Computed values

[r²SCAN+rVV10] zinc tin sulfide Zn2SnS4 (space group Imma, no. 74): net magnetic moment μ = 0.0 μB per atom
[r²SCAN+rVV10] SrAc2Te4 (space group C2/m): net magnetic moment μ = 0.0 μB per atom
[r²SCAN+U] terbium actinium iron oxide TbAcFe2O6 (space group Pmc21, no. 26) (remark: 4f moments left out): net magnetic moment μ = 0.0 μB per atom
[r²SCAN+D4] LuAgOSe (space group Pcca, no. 54): net magnetic moment μ = 0.0 μB per atom
[r²SCAN] CoZnGe (space group Fddd): net magnetic moment μ = 0.0 μB per atom
[r²SCAN] Ti4GeSiC2 (space group P-6m2): net magnetic moment μ = 0.0 μB per atom
[HSE06] aluminum fluoride AlF3 (space group Cmmm, no. 65): net magnetic moment μ = 0.0 μB per atom
[r²SCAN] Li2Ca intermetallic (space group P4/mmm, no. 123): net magnetic moment μ = 0.0 μB per atom
[r²SCAN] rubidium copper oxide RbCuO (space group I4/mmm, no. 139): net magnetic moment μ = 0.0 μB per atom
[r²SCAN+rVV10] thallium molybdenum chloride TlMoCl4 (space group C2/m, no. 12): net magnetic moment μ = 0.0 μB per atom
[r²SCAN+rVV10] beta2-Na2ThF6: net magnetic moment μ = 0.0 μB per atom
[GGA-PBE] LaGd2Fe intermetallic (space group Pnma, no. 62): net magnetic moment μ = 3.6 μB per atom